PBEsol + Boltzmann transport with a constant mean free path run on YNiC2 in Amm2, No. 38, relaxed using the r2SCAN functional, a the shortest axis and c the longest (remark: not checked against measurements; the lattice has imaginary phonons at 295 K in one or more functionals) finished: Δρ⊥/ρ0 (orbital, averaged over three axes, Bλ = 100 T·nm) = 0.49 %, Δρ⊥/ρ0 (orbital, averaged over three axes, Bλ = 1000 T·nm) = 23 %, orbital magnetoresistance with field parallel to current (average of three axes, B times mean free path = 100 T nm) = 0.21 %, orbital magnetoresistance with field parallel to current (average of three axes, B times mean free path = 1000 T nm) = 12 %
LAK + Boltzmann transport with a constant mean free path run on BaZn2Sn2 in P4/nmm, No. 129, at the r2SCAN equilibrium geometry (remark: not checked against measurements) finished: Δρ⊥/ρ0 (orbital, averaged over three axes, Bλ = 100 T·nm) = 4.7 %, Δρ⊥/ρ0 (orbital, averaged over three axes, Bλ = 1000 T·nm) = 110 %, orbital magnetoresistance with field parallel to current (average of three axes, B times mean free path = 100 T nm) = 2.5 %, orbital magnetoresistance with field parallel to current (average of three axes, B times mean free path = 1000 T nm) = 19 %
HSE06 + Boltzmann transport with a constant mean free path run on ScRuP in P-62m, r2SCAN structure (remark: not checked against measurements) finished: Δρ⊥/ρ0 (orbital, averaged over three axes, Bλ = 100 T·nm) = 0.51 %, Δρ⊥/ρ0 (orbital, averaged over three axes, Bλ = 1000 T·nm) = 33 %, orbital magnetoresistance with field parallel to current (average of three axes, B times mean free path = 100 T nm) = 0.47 %, orbital magnetoresistance with field parallel to current (average of three axes, B times mean free path = 1000 T nm) = 25 %
LAK + Boltzmann transport with a constant mean free path run on CaAuCd in Pnma, r2SCAN structure, axes b < a < c (remark: not checked against measurements) finished: Δρ⊥/ρ0 (orbital, averaged over three axes, Bλ = 100 T·nm) = 3.1 %, Δρ⊥/ρ0 (orbital, averaged over three axes, Bλ = 1000 T·nm) = 57 %, orbital magnetoresistance with field parallel to current (average of three axes, B times mean free path = 100 T nm) = 1.4 %, orbital magnetoresistance with field parallel to current (average of three axes, B times mean free path = 1000 T nm) = 20 %
LAK + Boltzmann transport with a constant mean free path run on BaIn in Cmcm, No. 63, relaxed using the r2SCAN functional, c the shortest axis and b the longest (remark: not checked against measurements) finished: Δρ⊥/ρ0 (orbital, averaged over three axes, Bλ = 100 T·nm) = 3.3 %, Δρ⊥/ρ0 (orbital, averaged over three axes, Bλ = 1000 T·nm) = 100 %, orbital magnetoresistance with field parallel to current (average of three axes, B times mean free path = 100 T nm) = 1.2 %, orbital magnetoresistance with field parallel to current (average of three axes, B times mean free path = 1000 T nm) = 17 %
HSE06 + Boltzmann transport with a constant mean free path run on beta-Ca, at the r2SCAN equilibrium geometry (remark: not checked against measurements; the lattice has imaginary phonons at 295 K in one or more functionals) finished: Δρ⊥/ρ0 (orbital, averaged over three axes, Bλ = 100 T·nm) = 2.8 %, Δρ⊥/ρ0 (orbital, averaged over three axes, Bλ = 1000 T·nm) = 47 %, orbital magnetoresistance with field parallel to current (average of three axes, B times mean free path = 100 T nm) = 2.3 %, orbital magnetoresistance with field parallel to current (average of three axes, B times mean free path = 1000 T nm) = 37 %
HSE06 + Boltzmann transport with a constant mean free path run on CaSn3 in Pm-3m, No. 221, at the r2SCAN equilibrium geometry (remark: not checked against measurements; the lattice has imaginary phonons at 295 K in one or more functionals) finished: Δρ⊥/ρ0 (orbital, averaged over three axes, Bλ = 100 T·nm) = 7.2 %, Δρ⊥/ρ0 (orbital, averaged over three axes, Bλ = 1000 T·nm) = 130 %, orbital magnetoresistance with field parallel to current (average of three axes, B times mean free path = 100 T nm) = 2.3 %, orbital magnetoresistance with field parallel to current (average of three axes, B times mean free path = 1000 T nm) = 25 %
r²SCAN + Boltzmann transport with a constant mean free path run on Ca2Pd2Ag in Immm, No. 71, relaxed using the r2SCAN functional, a the shortest axis and c the longest (remark: not checked against measurements) finished: Δρ⊥/ρ0 (orbital, averaged over three axes, Bλ = 100 T·nm) = 0.81 %, Δρ⊥/ρ0 (orbital, averaged over three axes, Bλ = 1000 T·nm) = 32 %, orbital magnetoresistance with field parallel to current (average of three axes, B times mean free path = 100 T nm) = 0.25 %, orbital magnetoresistance with field parallel to current (average of three axes, B times mean free path = 1000 T nm) = 8.6 %